First-principles data

ZrZn6O8 [Fm-3m, No. 225] by PBEsol+U+D3(BJ)-ATM -> m_h* (harmonic average over directions) 0.905 m₀, Hill-averaged shear modulus G_H 66.63 GPa, E_Hill 175.1 GPa, C11 225.0 GPa, C12 122.9 GPa
LaSbO3 [R3m, No. 160] by r2SCAN meta-GGA (remark: doubtful) -> m_h* (harmonic average over directions) 2.571 m₀